Calculations on Sb adatom on a free-standing 1H-MoTe2 monolayer with a V_Te2 column vacancy (top and bottom Te of the same column missing) with RPBE on r²SCAN+rVV10 geometries (remark: the same calculation in r2SCAN+rVV10 missed its lab check) yield an E_sheet + E_free atom − E_sheet+atom at the most stable site of 2.35 eV, a transition-state energy for penetration relative to the free atom of -1.92 eV, an energy at the most stable site relative to an adatom on the pristine sheet of -2.37 eV and a saddle-point energy for permeation through the sheet, relative to an adatom on the pristine sheet of -1.94 eV.